Computed values

| formula | space group | system | functional | remark | result |
|---|---|---|---|---|---|
| NaLiMgCoF6 | R3 | - | MACE-MPA-0 (machine-learned potential) | - | Hill shear modulus 35.03 GPa; Young's modulus (Voigt–Reuss–Hill average) 89.24 GPa; elastic constant C11 113.4 GPa; elastic constant C12 40.22 GPa; elastic constant C13 44.31 GPa; elastic constant C33 106.9 GPa |
| Ca2 Ga2 La1 Zn2 | No. 166 | (11-20) slab, d_slab = 8.8 Å | r²SCAN | - | γ_surf 1.03 J m⁻² |
| ordered In0.6Al0.4P | No. 5 | (100) slab, d_slab = 4.5 Å | MS0 | - | E_vac − E_VBM 5.70 eV |
| Ta4Al5 | I4/mmm | (110) surface, 12.5 Å film | HSE06 | - | work function Φ 4.53 eV |
| C1 Hf3 Ni1 | No. 63 | - | r²SCAN | - | ΔEf -0.68 eV per atom |
| Ba3Pd7In2 | C2/m | (100) surface, 4.7 Å film | r2SCAN+SOC | doubtful: it includes the strain energy of another functional's geometry | γ_surf 0.82 J m⁻² |
| Pt1 Si2 | No. 58 | point defect Bi_Si, 1/16 substitution | LDA | - | electronic DOS in a window of about ±0.4 eV centered on the Fermi energy 0.331 states/eV per atom |
| O4 V1 Zn2 | No. 74 | point defect In_Zn (6-fold site), 1/8 substitution | HSE06 | - | energy of substitution 0.71 eV |